An H atom (neighbours Zn at 1.79 Å (which has 4 O), Zn at 1.82 Å (4 O); nearest O at 2.42 and 2.57 Å) with the most spin in its sphere at interstitial H (charge 0; as H on metal; nearest metals Zn at 1.8 Å, Zn at 1.8 Å, Zn at 3.4 Å, Zn at 3.4 Å and Ga at 3.5 Å) in amorphous InGaZnO4 of low density (5.53 g/cm³) was studied in DFT-r2SCAN (remark: a learned potential made the glass; this form is never the stable one in HSE06), where its s-channel spin population in the atom's projector augmented-wave sphere equals 0.233 electrons.